Simulation summary

r2SCAN run on Cu3ZnAsO8 (R3m) finished: density = 5.48 g cm⁻³, decomposition energy ΔEd (compound minus competing phases) = 73 meV per atom, cohesive energy = 3.91 eV atom⁻¹